amorphous InGaZnO4 (cooled at 3 K/ps), In atom (bonded to 6 O at 2.09 to 2.40 Å), defect-free, quenched sample 4; DFT (r2SCAN) (remark: such values missed their lab check, which had only other elements; a learned potential made the glass); ¹¹⁵In quadrupole coupling C_Q (eQV_zz/h) -238 MHz; EFG tensor asymmetry 0.88